Within PBEsol on HSE06 geometries, the nitrogen–zinc complex (N_{O}–Zn_{In}) in c-In2O3 (q = +3, S = 1/2, 6-fold coordinated In site with a mean O–In distance of 2.19 Å, approximate C1 symmetry) is found to have a total spin population on the In atoms of 0.04 electrons, a total spin population on the N atoms of 0.52 electrons, a total spin population on the O atoms of 0.40 electrons and a total spin population on the Zn atoms of 0.04 electrons.